## ZnSiN2 (R3m), In substituting for Zn, under -1% of biaxial strain in the (0001) plane (on the ordered crystal's own axes), 1 in 7
revPBE results
computed largest energy gap near the Fermi level: 0.519 eV
computed gap between the highest occupied and lowest unoccupied levels: 0.000 eV